We ran GGA-PBE on alpha-magnesium hydride (P42/mnm) and found that its unit-cell edge length a is 4.518 Å and its cell length c is 3.012 Å. Measurements on it find a = 4.501, c = 3.01 Å (α, rutile).